Calculated properties

* Cu1 F6 Li1 Na1 (space group P312): SevenNet-0 (machine-learned potential) (remark: doubtful: the cell is unstable against strain in DFT) Hill shear modulus 12.96 GPa, VRH Young's modulus 34.25 GPa, elastic modulus C11 54.57 GPa, elastic modulus C12 27.04 GPa, elastic modulus C13 24.95 GPa, elastic modulus C33 34.34 GPa
* Pd3 Ru1 Si4 (space group Pm): hybrid DFT (HSE06) (remark: doubtful: it includes the strain energy of another functional's geometry) formation energy -0.71 eV atom⁻¹
* Ag1 Br2 I1 (space group C2/m): LDA (VWN) (remark: doubtful: the gap is so narrow that the bands may be inverted) electron band mass 0.40 m0
* In3Ga3As2Sb4 (space group Pmm2), Zn substituting for Ga (site 1 of 3), 1 in 6: DFT (r2SCAN) lattice parameter a 4.328 Å, b-axis length 4.366 Å, cell parameter along the c axis 18.79 Å, average distance from the dopant site to its 4 nearest neighbors 2.623 Å, volume change per atom -0.688 %
* Ga4 V2 Zr1 (space group I4/mmm), (101) facet, 12.0 Å slab: DFT (LDA) electronic density of states near the Fermi level (within about 0.2 eV) 0.706 states/eV per atom
* Hf1 Si2 Ta2 W1 (space group Fmm2), substitutional Al on the Si site, site fraction 1/12: r²SCAN+SOC electronic density of states near the Fermi level (within about 0.4 eV) 0.526 states/eV per atom
* In1 Pd2 Zr1, (110) thin film, thickness ≈ 9 Å, Cd substituted for the outermost In: DFT (r2SCAN) electron work function 4.04 eV
* Cd2 Mg2 S3 Te1 (space group P3m1), (11-20) facet, 8.4 Å slab: hybrid DFT (HSE06) mean nearest-neighbour (NN) spacing 2.476 Å, slab thickness between the outermost nuclei 7.653 Å, min. internuclear distance 2.350 Å